DFT results

compound, symmetry, case, functional, result
titanium niobium tantalum silicide Ti2NbTaSi4, "Pmmm, #47", +1.6% (010) biaxial strain, PBE, d_max from Si to its first coordination shell 2.979 Å; perpendicular strain ε⊥ along the (010) normal -1.452 %
Cd2SeTe, R3m, -, PBEsol+D3(BJ), G_VRH 10.91 GPa; aggregate Young's modulus Y (VRH) 30.68 GPa; C11 73.56 GPa; C12 46.67 GPa; C13 43.26 GPa
Ni-Sn compound Ni3Sn4, "C2/m, #12", -0.8% (010) biaxial strain, PET-OMAD-S (machine-learned potential), E_strain 1.067 meV atom⁻¹; mean in-plane stress (negative in compression) -1.272 GPa
Ni-In-Sn compound Ni2InSn, "Fm-3m, #225", -, PET-OMat-S (machine-learned potential), isotropic aggregate VP 3.976 km s⁻¹; polycrystalline shear wave velocity 1.623 km s⁻¹; θD from elastic constants 218.1 K
Ag-Cu-Sn compound Ag2CuSn, "P-6m2, #187", in the Pd2CuSn lattice, r2SCAN, DOS within ~0.2 eV of EF 0.389 states/eV per atom
lead sodium oxide PbNaO2, "P4/mmm, #123", -, SevenNet-0 (machine-learned potential), C44 47.08 GPa; Poisson's ratio νH in the Hill approximation 0.247; isotropic aggregate VP 4.309 km s⁻¹; polycrystalline shear wave velocity 2.498 km s⁻¹; θD from elastic constants 341.1 K
cupric bromide, "P-3m1, #164", -, r2SCAN+rVV10, net spin moment 0.3 μB/atom
GeBiSbS4, "R3m, #160", +2% (0001) biaxial strain, rev-vdW-DF2, E_strain 5.335 meV atom⁻¹; mean in-plane stress (negative in compression) 1.826 GPa
zinc gallium sulfide Zn2Ga2S5, "P-3m1, #164", -, PBE+D3(BJ), volume per atom 17 Å³ per atom
Al2PAs, R3m, +3% biaxial strain in the (0001) plane, PBEsol, static relative permittivity 11
BaCaO2, P4/mmm, on the lattice of BaSrO2, WC, calculated electronic band gap 2.3 eV
Al12Sb3PAs8, "Cm, #8", +1% (001) biaxial strain, PBE, volume per atom 25 Å³ per atom